DFT results

Compound  Space group  System  Method  Remark  Magnetic moment [Bohr magnetons per atom]
Co3PdNi2  P4/mmm  (101) face, 4.9 Å slab  DFT-HSE06  -  1.42
RuCo3Cu  R3m  (11-20) face, 6.3 Å slab  DFT-r2SCAN  -  1.21
Sc5Co4Ga  P4/mmm  -  DFT (LDA)  doubtful  0.07
TaCo3  P63/mmc  (0001) face, 8.2 Å slab  HSEsol  -  0.60
Rh3CuZn2  -  thin (010)-oriented layer, parent-cubic {110} orientation, thickness of about 13 Å, with replacement of the outermost copper by nickel  DFT-r2SCAN  doubtful  0.29
Na2Li3RuO4  C2  -  DFT-r2SCAN  -  0.30
TiCrMnAl  F-43m  (110) face, 4.2 Å slab  optB86b-vdW+SOC  doubtful  1.22
layered perovskite K2NiF4  -  (001) face, 19.4 Å slab  DFT-HSE06  not the ground state  0.29